| compound | symmetry | case | method | remark | electron band mass [m0] |
|---|---|---|---|---|---|
| 3R-CuInO2 | - | +4.5% shear strain between [1-100] and [11-20] | r2SCAN+D3(BJ)+SOC | - | 0.51 |
| SnWO5 (tin tungsten oxide) | #5 | - | r2SCAN | - | 1.30 |
| CsK3S2 (cesium potassium sulfide) | #69 | - | PBEsol | - | 0.36 |
| MgCd2Hg2Te5 (magnesium cadmium mercury telluride) | #44 | - | r2SCAN | - | 0.07 |
| Na2FeC5N6H4O3 | Pnnm | -3% biaxial strain in the (001) plane | HSE06 | - | 9.24 |
| KBaAgHfS4 | #112 | - | r2SCAN | - | 1.06 |
| Pb3STeSe | C2/m | +1.2% biaxial strain in the (100) plane | r2SCAN+rVV10 | - | 0.15 |
| MgSbTe2I | C2/m | - | r2SCAN | doubtful | 0.30 |